Calculated properties

r2SCAN gives Sr2InBSe5 (Pmc21) an energy of formation of -1.27 eV/atom.
r2SCAN+D4 gives Ge<sub>2</sub>H<sub>3</sub>Cl<sub>2</sub> (R3) an energy of formation of -0.34 eV/atom.
r2SCAN+D4 gives CuGeI<sub>3</sub> (P3m1) an energy of formation of -0.22 eV/atom.
r2SCAN gives the strontium ruthenium oxide Sr<sub>2</sub>Ru<sub>2</sub>O<sub>7</sub> (Fd-3m) an energy of formation of -1.89 eV/atom.
PBE gives the yttrium chromium hydride Y<sub>2</sub>CrH<sub>6</sub> (Fm-3m) an energy of formation of -0.50 eV/atom.
r2SCAN+rVV10 predicts that InSBr (indium sulfide bromide) (Pmmn) has an energy of formation of -0.87 eV/atom.
r2SCAN predicts that Ca2Cu7S8 (R-3m) (no spin) has an energy of formation of -0.68 eV/atom.
PBE+U gives Co2CrF6 (P42/mnm) an energy of formation of -2.49 eV/atom.